Calculations on hexagonal Cu₄PtSr (P6̄m2) with DFT-PBEsol (remark: without LO-TO splitting) yield a highest zone-center phonon frequency of 244 cm-1. Calculations on α-ThSi2-type lanthanum digermanide ([001] axis strained uniaxially by +1%) with DFT-HSE06 (remark: without LO-TO splitting) yield a highest zone-center phonon frequency of 217 cm-1. With DFT-r2SCAN, we obtain for AuIn3As2Te2 (P-4m2) (at 2 GPa) (remark: without LO-TO splitting) a highest zone-center phonon frequency of 217 cm-1. Calculations on orthorhombic Al₅Hf (Cmmm) ([001] axis strained uniaxially by -1%) with DFT-r2SCAN (remark: without LO-TO splitting) yield a highest zone-center phonon frequency of 335 cm-1. Calculations on rhombohedral ordered PbS₀.₆Se₀.₄ (R3̄m) with optB88-vdW (remark: without LO-TO splitting) yield a highest zone-center phonon frequency of 218 cm-1. With DFT-r2SCAN, we obtain for tetragonal AlBAs₂ (P4̄m2) (remark: without LO-TO splitting) a highest zone-center phonon frequency of 612 cm-1. With DFT-r2SCAN, we obtain for tetragonal ZnCuY₂As₂O₂ (P4̄m2) (remark: without LO-TO splitting) a highest zone-center phonon frequency of 533 cm-1. Calculations on orthorhombic CuBiO₄ (Cmmm) (-0.5% isotropic strain within the (001) plane) with HISS (remark: doubtful: it relaxed to a cell whose proportions differ from the given one's by over 8%; without LO-TO splitting) yield a highest zone-center phonon frequency of 786 cm-1. With DFT-PBEsol, we obtain for rhombohedral Bi₂Au₃K₂Cs (R3̄m) (remark: without LO-TO splitting) a highest zone-center phonon frequency of 161 cm-1. With DFT-HSE06, we obtain for YZnBC (P4/nmm) (remark: without LO-TO splitting) a highest zone-center phonon frequency of 1247 cm-1. With PET-OMAD-S (machine-learned potential), we obtain for cubic Tl₂Mg₆N (Fm3̄m) (remark: without LO-TO splitting) a highest zone-center phonon frequency of 429 cm-1. With PET-MAD-S 1.6 (machine-learned potential), we obtain for monoclinic AgBSe₂ (Cc) (under 4 GPa) (remark: without LO-TO splitting) a highest zone-center phonon frequency of 844 cm-1.